DFT results

| formula | space group | system | functional | result | measured |
|---|---|---|---|---|---|
| Na3Fe4O8 | P-4 | - | DFT (r2SCAN) | volume per atom 13.5 Å³/atom | - |
| rhombohedral silver bismuth selenide | - | - | optB86b-vdW | formation energy -0.26 eV per atom | AgBiSe2 (P-3m1): formation enthalpy = -94.1 kJ/mol (298 K, EMF) |
| KScTa2O7 | I-4m2 | - | hybrid DFT (HSE06) | volume per atom 12.9 Å³/atom | - |
| CaInGa | P63/mmc | NSP calculation | DFT (r2SCAN) | formation energy -0.49 eV per atom | - |
| Cs3CuCoO4 | P-1 | - | DFT (r2SCAN) | maximum local magnetic moment 2.88 μB; magnetisation μ_0M 0.00 T; energy gain of the FM state over the most stable alternative spin configuration -22 meV per magnetic atom | - |
| Ba2Mg15Pd2 | R-3m | - | DFT (r2SCAN) | mass density 3.00 g/cm^3; energy relative to competing phases 121 meV atom⁻¹; cohesive energy 2.10 eV per atom; density of states at the Fermi level 0.45 per eV per atom | - |
| Sc3Hf6Os3PtSi | P63/mmc | - | DFT (r2SCAN) | net magnetic moment μ 0.00 Bohr magnetons per atom | - |
| CsLuZn3Se5 | R3m | - | DFT (r2SCAN) | net magnetic moment μ 0.00 Bohr magnetons per atom | - |
| Ag4U3O11 | P4/mmm | - | r2SCAN+U | net magnetic moment μ 0.00 Bohr magnetons per atom | - |
| lithium peroxide | P-6m2 | - | DFT (r2SCAN) | net magnetic moment μ 0.00 Bohr magnetons per atom | - |
| UON | F-43m | - | DFT (r2SCAN) | net magnetic moment μ 0.33 Bohr magnetons per atom | - |
| CrPSe2S | Fdd2 | - | DFT (PBE) | maximum local magnetic moment 2.76 μB; magnetisation μ_0M 0.31 T; energy gain of the FM state over the most stable alternative spin configuration 36 meV per magnetic atom | - |